{"compound": "SrCaMgP₂", "space_group": "Cmc2₁", "method": "r2SCAN and r2SCAN+rVV10", "remark": "signs depend on the cell's orientation", "electronic EO coefficient r23^el [pm/V]": -0.64, "electronic EO coefficient r33^el [pm/V]": 0.91, "electronic EO coefficient r42^el [pm/V]": -0.63, "electronic EO coefficient r13^el [pm/V]": 0.42, "electronic EO coefficient r51^el [pm/V]": 0.43}
{"compound": "Dy₃GaO₆", "space_group": "Cmc2₁", "method": "DFT (r2SCAN)", "remark": "signs depend on the cell's orientation", "electronic EO coefficient r33^el [pm/V]": 0.45, "electronic EO coefficient r23^el [pm/V]": -0.22, "electronic EO coefficient r51^el [pm/V]": -0.28, "electronic EO coefficient r13^el [pm/V]": -0.29, "electronic EO coefficient r42^el [pm/V]": -0.22}